| crystal | space group | functional | computed band gap [eV] |
|---|---|---|---|
| CoZn | Pmmn | WC | 0.00 |